optB88-vdW predicts that NaPb2GaO4 (space group I-42m) has a computed smallest direct gap of 1.423 eV.
r2SCAN gives SiC2N4 (space group Pn-3m) ((111) biaxial strain, ε = +2.4%) a median energy of the optical transitions of 6.934 eV, an energy relative to the unstrained cell of -1.481 meV/atom and a mean in-plane stress, positive in tension of -0.302 GPa.
B3LYP gives Ti4SnS10 (space group C2/m) ((001) biaxial strain, ε = +3.6%) a computed smallest direct gap of 1.504 eV.
PET-OMat-S (machine-learned potential) gives Hg3MgSe2Te2 (space group R3m) a formation energy of -0.39 eV/atom.
PET-OMat-S (machine-learned potential) predicts that PbSn4Te5 (space group C2/m) has a volume of 33.4 Å³/atom.
PBEsol predicts that LaAlTeSe (space group Pm) (-2.25% strain along the [010] axis, no transverse cell relaxation) has a computed band gap of 0.15 eV.
SevenNet-0 (machine-learned potential) predicts that BaHSI (space group P63mc) (remark: without LO-TO splitting) has a highest zone-center phonon frequency of 2723 cm-1.
mBJ gives TlNiAlF6 (space group P312) a computed band gap of 6.39 eV.
LDA predicts that IrAu3 (space group Pm-3m) has a formation energy of 0.35 eV/atom.
MS1 gives Ta3MoN2 (space group P3m1) a density of states within about 0.2 eV of the Fermi level of 0.495 states/eV per atom.
PBEsol predicts that NiCo2Ge2 (space group P4/mbm) (at 5 GPa) has a computed band gap of 0.00 eV.
PET-OMat-S (machine-learned potential) predicts that MgAu2Ga (space group Fm-3m) has a formation energy of -0.39 eV/atom.
HSE06 gives Co4Al3Si (space group P4/mmm) (2.5 GPa) a density of states within about 0.2 eV of the Fermi level of 0.140 states/eV per atom, a spin polarisation near the Fermi level of 28.92 % and a largest spin moment on one atom of 0.958 μB.
r2SCAN gives InScGe2O7 (space group C2) a volume of 12.8 Å³/atom.
r2SCAN gives Y2RuPt3Si4 (space group P-4m2) a density of 9.614 g/cm³, a mean distance to the nearest neighbour of 2.564 Å, a lattice constant a of 4.121 Å, a lattice constant c of 9.930 Å and a mean distance from the Ru site to its 4 nearest neighbours of 2.428 Å.
rVV10 predicts that AgAuBi8 (space group C222) (remark: doubtful: it includes the strain energy of another functional's geometry) has a formation energy of 0.07 eV/atom.